DFT results

compound, symmetry, case, functional, vacuum work function [eV]
As2CaCu2, No. 164, "(11-20) face, d_slab = 8.0 Å", DFT (LDA), 4.32
Hf6Al2N, Fm-3m, "(111) surface, 20.1 Å film", r2SCAN+SOC, 4.27
Au2BaSbSn, No. 119, "(100) face, d_slab = 7.1 Å", DFT-r2SCAN, 3.91
InMgSc2, No. 47, "(110) face, d_slab = 10.3 Å", DFT-PBEsol, 3.88
CaNiP2Pd, -, "thin (100)-oriented layer, approximately 8 Å thick, with La on the outermost Ca sites", DFT-HSE06, 3.58
AgCu, No. 166, "(11-20) face, d_slab = 6.9 Å", vdW-DF-cx, 4.13
GeNiZr, No. 62, "(001) face, d_slab = 14.6 Å", MS-PBEl, 3.29
IrPdRh, No. 164, "(0001) face, d_slab = 13.3 Å", DFT-r2SCAN, 5.04
CuPt2, -, "thin (0001)-oriented layer, approximately 13 Å thick, with Pd on the outermost Pt sites", HSE12, 5.27
AgCuNiSn, No. 11, "(010) face, d_slab = 4.3 Å", DFT-PBEsol, 4.42
Co4Ni, No. 87, "(110) face, d_slab = 11.6 Å", DFT-r2SCAN, 4.24
CoGaRuZr, No. 216, "(110) face, d_slab = 8.6 Å", DFT-PBEsol, 4.24